Simulation summary

- a free-standing (0001) film of 7 cation layers cut from α (corundum, R-3c) Al2O3, indexed on a 4.8 × 4.8 × 13.0 Å cell, 2×2 cell, bare, doped with 1 Ga for Al per 78 Å² cell, dopants in the second cation layer: r2SCAN+rVV10 (remark: not checked against measurements) mean effective coordination number of Ga 6.0, mean bond length of Ga 1.966 Å, mean Bader charge of Ga 2.00 e, mean change in the bond vectors far from the dopants 0.00 Å
- freestanding (110)-oriented rutile TiO2 (P42/mnm) film 6 cation layers thick, 2×1 cell, bare, doped with 2 Ga for Ti and 1 O vacancy per 38 Å² cell, dopants in the outermost cation layer: r2SCAN+rVV10 (remark: not checked against measurements) mean effective coordination number of Ga 4.0, mean bond length of Ga 1.854 Å, mean Bader charge of Ga 1.91 e, shortest distance from Ga to Ga 2.63 Å, shortest distance from Ga to O vacancy 2.22 Å, mean change in the bond vectors far from the dopants 0.01 Å